First-principles data

Compound, Case, Theory, Si-Cl distance at the transition state (a bond that the reaction forms) [Å], Si-H distance at the transition state (a bond that the reaction forms) [Å], Cl-H distance at the transition state (a bond that the reaction breaks) [Å], Si-Si distance at the transition state (a bond that the reaction breaks) [Å], Lower bound on the transition state's imaginary frequency [cm-1]
(111) surface of silicon with one H atop every top-layer Si atom, "etch step (*Si)SiH2F + HCl(g) → *SiH + SiH2ClF(g) (HCl breaking the last Si-Si back bond), in-plane supercell area: 1.15 nm2", r²SCAN+rVV10, 2.58, 1.80, 1.73, 2.62, 702